Calculated properties

Calculations on the (100) surface of Pb3CdTe4 (C2/m) (14.6 Å film) with GGA-PBEsol yield an E$_{vac}$ − E$_{CBM}$ of 3.4 eV.
With PBE0@PBE, we obtain for a free-standing 2D crystal of Ag1 N1 O2 (Imm2, No. 44) (2 layers) an E$_{vac}$ − E$_{CBM}$ of 4.6 eV.
With GGA-PBEsol, we obtain for a (010)-oriented surface of Ba2 La1 O6 Ta1 (C2/m, No. 12) (9.1 Å film) an E$_{vac}$ − E$_{CBM}$ of 2.9 eV.
With r²SCAN, we obtain for a film, in (100) orientation, of O2 Zr1 (about 10 Å thick) an E$_{vac}$ − E$_{CBM}$ of 3.6 eV.
Calculations on a (100)-oriented surface of cassiterite (SnO$_2$) (7.2 Å film) with r²SCAN yield an E$_{vac}$ − E$_{CBM}$ of 6.4 eV. In the lab, SnO2 (P42/mnm) shows an electron affinity of 4.45 eV.
With PBE+D3(BJ), we obtain for a (110)-oriented surface of Mg1 O1 (Fm$\bar{3}$m, No. 225) (10.4 Å film) an E$_{vac}$ − E$_{CBM}$ of 2.7 eV. Measurements on Mg1 O1 (Fm-3m) find an electron affinity of 1.2 eV.
With HSE06@PBE, we obtain for a (110)-oriented surface of thortveitite-type Cd$_2$As$_2$O$_7$ (5.6 Å film) an E$_{vac}$ − E$_{CBM}$ of 5.2 eV.
Calculations on a film, in (101) orientation, of Li1 Mg1 N1 (about 12 Å thick, with Ag for the outermost Li) with GGA-PBEsol yield an E$_{vac}$ − E$_{CBM}$ of 3.1 eV.
With rev-vdW-DF2, we obtain for a (0001)-oriented surface of corundum-type Ga$_2$O$_3$ (11.2 Å film) an E$_{vac}$ − E$_{CBM}$ of 4.3 eV. In experiments on Ga2O3 (C2/m), the electron affinity is 4 eV.
Calculations on a (100)-oriented surface of Cu1 La1 O1 Te1 (P4/nmm, No. 129) (10.3 Å film) with GGA-PBEsol yield an E$_{vac}$ − E$_{CBM}$ of 2.1 eV.
With PBE+D3(BJ), we obtain for a free-standing 2D crystal of Cd1 P2 S6 Zn1 (C2, No. 5) (2 layers) an E$_{vac}$ − E$_{CBM}$ of 4.1 eV.
Calculations on a free-standing 2D crystal of As2 Se3 with GGA-PBE yield an E$_{vac}$ − E$_{CBM}$ of 3.8 eV.